| crystal | space group | case | theory | result |
|---|---|---|---|---|
| KLaTi₂O₆ | I-42m | - | HSE | calculated band gap 3.40 eV |
| α-trizinc divanadate | - | +0.8% (100) biaxial strain | GGA-PBE | hole mass (harmonic mean over directions) 1.550 m_e; energy relative to the unstrained cell 0.782 meV/atom; mean in-plane stress, positive in tension 1.593 GPa |
| GaAlO₃ | Cm | -0.8% uniaxial strain parallel to [001] | PET-OMat-S+D3(BJ) (machine-learned potential) | energy relative to the unstrained cell 0.494 meV/atom; uniaxial stress, positive in tension -2.068 GPa |
| CdHg₂Zn₂Te₅ | Imm2 | +2.25% uniaxial strain parallel to [100] | Stillinger-Weber (force field) | volume 31.8 Å³/atom |